{"compound": "Ga2SeS", "space_group": "P63mc", "method": "PET-OMat-S+D3(BJ) (machine-learned potential)", "volume [Å³ per atom]": 23}
{"compound": "SnCd3Se2Te2", "space_group": "C2/m", "method": "PBEsol", "remark": "doubtful", "density of states within about 0.2 eV of the Fermi level [states/eV per atom]": 0.140}
{"compound": "Mg2SnSiO6", "space_group": "R3", "method": "MACE-MPA-0 (machine-learned potential)", "remark": "without LO-TO splitting", "highest zone-center phonon [cm⁻¹]": 679}
{"compound": "GaAl4Sb5", "space_group": "Cm", "system": "+2.4% biaxial strain in the (100) plane", "method": "LDA", "hole mass (harmonic mean over directions) [m_e]": 0.089}
{"compound": "diindium monoxide", "space_group": "Pn-3m", "method": "PBEsol", "density of states within about 0.2 eV of the Fermi level [states/eV per atom]": 0.509, "elastic constant C44 [GPa]": -8.54}
{"compound": "CoFe", "space_group": "Cmmm", "method": "r2SCAN", "remark": "doubtful: it includes the strain energy of another functional's geometry", "formation energy [eV per atom]": -0.1}
{"compound": "yttrium monoaluminate", "space_group": "R-3c", "measured": "YAlO3 (Pnma): static permittivity = 16 (298 K)", "method": "PBEsol", "static dielectric constant": 56}
{"compound": "TaW2N3", "space_group": "P-62c", "system": "+1.2% biaxial strain in the (0001) plane", "method": "PBEsol", "density of states within about 0.4 eV of the Fermi level [states/eV per atom]": 0.450, "energy relative to the unstrained cell [meV/atom]": 6.693, "mean in-plane stress, positive in tension [GPa]": 8.699}